{"compound": "HCO adsorbed on Rh(111) precovered with 4.0 C per nm²", "system": "1.01 nm² cell", "method": "r²SCAN+rVV10//rev-vdW-DF2", "remark": "the same calculation in rev-vdW-DF2 missed its lab check on clean surfaces; an adsorbed state may be short-lived; the slab's lower magnetic state isn't used", "change in adsorbate binding energy from the clean surface (positive = weakened, negative = strengthened) [eV]": 0.24}
{"compound": "dissociative attachment process e + ClO2F → F⁻ + ClO2 in the gas phase", "method": "B2GP-PLYP-D3(BJ)//ωB97X-D3(BJ)", "remark": "not checked against measurements", "0 K thermochemical limit for the reaction [eV]": -1.36}
{"compound": "InMe3 adsorbed on bare Si(100), with buckled dimers (p(2×2))", "system": "coverage 0.85 per nm², reacted: split into InCH3 (on Si) and 2 × CH3 (on Si), 2 In-C bonds opened", "method": "RPBE-D3//r²SCAN+rVV10", "remark": "the same calculation in r2SCAN+rVV10 missed its lab check; other products may be lower", "reactive chemisorption energy, gas-phase reference (negative = exothermic) [eV]": -4.35}
{"compound": "the gas-phase reaction GaMe2(NHEt) → GaMe2(NH2) + C2H4", "method": "r²SCAN-D4//PBE0-D3(BJ)", "remark": "not checked against measurements", "ΔH_298K for the reaction [kJ mol⁻¹]": 70.8}
{"compound": "the reaction SiH2I2* → SiHI2* + H* on Ni-terminated δ-Ni2Si(100) (axes b < a < c)", "method": "RPBE//rev-vdW-DF2", "remark": "it probably has a faster way to split; the top lies below the separated reactants or products", "Ea,app (from the gas-phase reactant) [eV]": -1.42}
{"compound": "amorphous 2:1:3 indium-gallium-zinc oxide", "system": "O atom (neighbours Zn at 1.88 Å (which has 4 O), Zn at 1.93 Å (3 O), In at 2.13 Å (6 O); 2.49 Å from the defect) at interstitial H (charge 0; as H on metal; nearest metals Zn at 1.6 Å, Zn at 1.7 Å, Zn at 1.9 Å, Zn at 3.2 Å and Zn at 3.2 Å)", "method": "HSE06 on r²SCAN geometries", "remark": "a learned potential made the glass; the structure isn't a minimum in HSE06; this form is never the stable one in HSE06", "isotropic component of the ¹⁷O hyperfine tensor [MHz]": -25.0, "¹⁷O hyperfine principal value (smallest in magnitude) [MHz]": -7.8, "principal ¹⁷O HFCC (middle in magnitude) [MHz]": -8.1, "principal ¹⁷O HFCC (largest in magnitude) [MHz]": -59.2}
{"compound": "α-cristobalite SiO2(101) with 4.9 Q³ silanols/nm²", "system": "O atom (in Cl3GaHHfO2; bonded to H and Ga; accepting an H bond from O) of the adsorbed product of the step Ga-O-H* + HfCl4 → Ga-O-HfCl3* + HCl (earlier: GaMe3 binds at O-H and loses Me as CH4, then H2O replaces the grafted group's Me with OH, releasing CH4 (twice)), surface coverage 0.61 nm⁻²", "method": "PBEsol ΔSCF on r²SCAN+rVV10 geometries", "remark": "its lab check passed, but had no case like this; the product may have lower forms", "O 1s binding energy (referenced to the vacuum level of the adsorbate-free surface, calibrated to one measured line) [eV]": 537.92, "O 1s chemical shift referenced to the substrate's own O 1s line [eV]": -0.02}
{"compound": "SiH3Cl* dissociation to SiH2Cl* and H* on NiSi(010) with mixed Ni/Si termination (indexed with b < a < c)", "method": "r²SCAN+rVV10//rev-vdW-DF2", "remark": "the same calculation in rev-vdW-DF2 missed its lab check", "forward barrier Ea,fwd, referenced to the adsorbed reactant [eV]": 0.16, "Ea,app (from the gas-phase reactant) [eV]": -0.98}